rhombohedral ordered Si0.5Ge0.5 (11-20) surface in R-3m, No. 166, 3.9 Å film, hydrogen-capped
functional: HSE06@PBE
ionization energy: 5.39 eV

1T-SnSe2, two-dimensional structure, 4 layers
functional: PBEsol+D3(BJ)+SOC
ionization energy: 5.85 eV

β-Si3N4 (0001) surface in P6_3/m, No. 176, 7.3 Å film
functional: optB88-vdW
ionization energy: 5.90 eV

trigonal Ge3SSeTe (11-20) surface in P3m1, No. 156, 4.0 Å film
functional: PBE
ionization energy: 4.84 eV

rhombohedral ordered AlP0.5As0.5 (11-20) surface in R3m, No. 160, 9.9 Å film
functional: rSCAN
ionization energy: 5.81 eV

wurtzite MgTe (10-10) surface, 15.8 Å film
functional: PBE+D3(BJ)
ionization energy: 5.77 eV

ordered Sb2Se1.5Te1.5, two-dimensional structure
functional: LDA
remark: doubtful
ionization energy: 5.27 eV

InS in P63/mmc, sheet, 1 layer
functional: PBE+D3
ionization energy: 6.53 eV

GeTe, (11-20)-oriented slab, about 13 Å thick, with Sn for the outermost Ge
functional: LDA
ionization energy: 4.38 eV

AlSb (110) surface, 6.6 Å film
functional: PBEsol
ionization energy: 4.97 eV
observed: ionisation energy = 5.22 eV (single crystal, (110) face, 2e+17 carriers per cm³, 300 K, p-type, photoemission threshold)

Sb3In2GaSe6Te3, two-dimensional structure
functional: r2SCAN+rVV10
remark: doubtful
ionization energy: 4.71 eV

diamond-cubic Ge in Fd-3m, (110) surface, 10.0 Å film, hydrogen-capped
functional: rSCAN
ionization energy: 4.57 eV